Compound & Symmetry & System & Theory & Remark & Result \\
\hline
ordered Hf$_{0.5}$Zr$_{0.5}$O$_2$ & P$\bar{1}$ & P$_\text{O}$, ordered alloy, host site 2i (neighbors: 1 × Hf, 2 × Zr, 1 × O, ⟨d⟩ = 2.20 Å) & HSE & the host's gap may be too narrow; not checked against measurements & (3+/+) charge transition level above the VBM 2.99 eV; (3+/+) charge transition level below the CBM 2.45 eV; (+/-) charge transition level above the VBM 3.50 eV; (+/-) charge transition level below the CBM 1.95 eV \\
titanium ad-atom on a free-standing SnO sheet one layer thick & - & - & dielectric-dependent range-separated hybrid r2SCAN & the defect holds the carrier little better than the perfect sheet does; the electrons may not be bound; the same atoms are lower as another defect; one charge is never the lowest in HSE06 (negative U); an unsure charge correction; such values missed their lab check & (-/2-) charge transition level above the VBM 5.01 eV; (-/2-) charge transition level below the CBM 0.61 eV; ε(-1/-2) − E$_{vac}$ -2.05 eV \\
alpha-Al2O3 & R-3c & As on O's site & HSE & the host's gap may be too narrow; not checked against measurements & (3+/+) charge transition level above the VBM 3.49 eV; (3+/+) charge transition level below the CBM 4.62 eV; (+/0) charge transition level above the VBM 3.82 eV; (+/0) charge transition level below the CBM 4.29 eV; (0/-) charge transition level above the VBM 4.62 eV; (0/-) charge transition level below the CBM 3.49 eV \\
germanium & - & Pd$_\text{Ge}$ & HSE & an unsure finite-size correction; spin-orbit coupling matters here, and is left out; less sure for a partly filled d or f shell; a charge may not be stable; this method missed its lab check & (-/2-) charge transition level above the VBM 0.74 eV; (-/2-) charge transition level below the CBM 0.02 eV \\
baddeleyite-type hafnia & - & S$_\text{O}$, 3-coordinate O site, mean O–Hf bond length 2.08 Å, spin-only moments 0 μB (charge 0) and 1 μB (charge -1) & HSE & - & (0/-) charge transition level above the VBM 5.59 eV; (0/-) charge transition level below the CBM 0.13 eV \\
Mo_ad on free-standing ML 2H-MoSe$_2$ & - & - & rev-vdW-DF2 & the same atoms are lower as another defect; such values missed their lab check & (-/2-) charge transition level above the VBM 1.87 eV; (-/2-) charge transition level below the CBM -0.37 eV; ε(-1/-2) − E$_{vac}$ -3.67 eV \\
3C-SiC & F-43m & Fe on Si's site & DD-RSH-CAM & less sure for a partly filled d or f shell; this method missed its lab check & (+/0) charge transition level above the VBM 0.50 eV; (+/0) charge transition level below the CBM 1.95 eV; (0/-) charge transition level above the VBM 0.96 eV; (0/-) charge transition level below the CBM 1.48 eV \\
tetragonal zirconium dioxide & - & Ir$_\text{Zr}$ & DD-RSH-CAM & spin-orbit coupling matters here, and is left out; less sure for a partly filled d or f shell & (0/-) charge transition level above the VBM 3.77 eV; (0/-) charge transition level below the CBM 2.89 eV; (-/3-) charge transition level above the VBM 4.28 eV; (-/3-) charge transition level below the CBM 2.39 eV \\
Cl substituting for N in free-standing single-layer h-BN & - & - & HSE & a charge is only barely stable; such values missed their lab check & (2+/+) charge transition level above the VBM -0.19 eV; ε(+2/+1) − E$_{vac}$ -6.76 eV; (+/0) charge transition level above the VBM 0.09 eV; ε(+1/0) − E$_{vac}$ -6.47 eV \\
alpha-quartz silica & - & C$_\text{O}$, net spin moment: 1 μB for charge -1, 0 μB for charge -2 & HISS & this method missed its lab check & (-/2-) charge transition level above the VBM 6.59 eV; (-/2-) charge transition level below the CBM 2.39 eV \\
ordered In$_{0.75}$Al$_{0.25}$As & P$\bar{4}$3m & Sn$_\text{As}$, alloy with an ordered atomic arrangement & r2SCAN+rVV10 with HSE06 band edges + a polaron self-interaction correction & spin-orbit coupling matters here, and is left out; may be too deep; a charge may not be stable; this method missed its lab check & (0/-) charge transition level above the VBM 0.53 eV; (0/-) charge transition level below the CBM 0.50 eV \\
zinc-blende cadmium sulphide & - & Al$_\text{i}$ & HSE06 + a hydrogenic model with r2SCAN's band mass & a lower state may be missing; this method missed its lab check & (3+/2+) charge transition level above the VBM 1.86 eV; (3+/2+) charge transition level below the CBM 0.25 eV; (2+/+) charge transition level above the VBM 2.00 eV; (2+/+) charge transition level below the CBM 0.11 eV \\